Computed values

Bh CoPt, under an applied pressure of 8 GPa
functional: PBEsol
density of states within about 0.2 eV of the Fermi energy: 0.975 states/eV per atom
mean Fermi velocity ⟨v_F⟩: 3.745 10⁵ m/s
spin polarization P close to the Fermi level: -62.90 %
maximum site-projected spin moment: 1.860 Bohr magnetons
experiment: CoPt (CuAuI type, P4/mmm) at ambient pressure: ordered moment = 1.6 μB (for Co, atomically ordered)

Fe4CoPtNi4 in Pm, +4.5% biaxial strain in the (001) plane
functional: r2SCAN
density of states within about 0.2 eV of the Fermi energy: 0.721 states/eV per atom
spin polarization P close to the Fermi level: -59.72 %
maximum site-projected spin moment: 3.156 Bohr magnetons

AlB2P2As in P3m1, under biaxial strain of +1% in the (10-10) plane
functional: PBE
density of states within about 0.2 eV of the Fermi energy: 0.234 states/eV per atom

intermetallic NiAg2Zn in P4/mmm
functional: AM05
density of states within about 0.2 eV of the Fermi energy: 0.286 states/eV per atom
mean Fermi velocity ⟨v_F⟩: 6.437 10⁵ m/s

intermetallic Fe4RhCo3 in P4/mmm, under biaxial strain of -3.6% in the (001) plane
functional: r2SCAN
density of states within about 0.2 eV of the Fermi energy: 0.500 states/eV per atom
spin polarization P close to the Fermi level: -51.37 %
maximum site-projected spin moment: 3.039 Bohr magnetons

intermetallic AuAg3 in Pmmn, -1.2% [010] uniaxial strain
functional: PBE
density of states within about 0.2 eV of the Fermi energy: 0.246 states/eV per atom

SbGa2P2As in Imm2
functional: MS2
density of states within about 0.2 eV of the Fermi energy: 0.132 states/eV per atom

IrCoGe (iridium cobalt germanide) in P6_3/mmc
functional: optB88-vdW
density of states within about 0.2 eV of the Fermi energy: 0.697 states/eV per atom

HfTi3Si2Ge2 in Pm, +2% [100] uniaxial strain, lateral dimensions fixed
functional: r2SCAN
density of states within about 0.2 eV of the Fermi energy: 0.264 states/eV per atom

HfTaN2 (hafnium tantalum nitride) in P-6m2, constrained to the HfWN2 lattice
functional: PBE
density of states within about 0.2 eV of the Fermi energy: 0.465 states/eV per atom
mean Fermi velocity ⟨v_F⟩: 3.766 10⁵ m/s

beta-NiAl
functional: PW91
density of states within about 0.2 eV of the Fermi energy: 0.423 states/eV per atom
mean Fermi velocity ⟨v_F⟩: 6.952 10⁵ m/s

intermetallic Fe2CoPd5 in P4/mmm, under biaxial strain of +1.5% in the (100) plane
functional: WC
density of states within about 0.2 eV of the Fermi energy: 0.685 states/eV per atom
spin polarization P close to the Fermi level: -53.50 %
maximum site-projected spin moment: 3.164 Bohr magnetons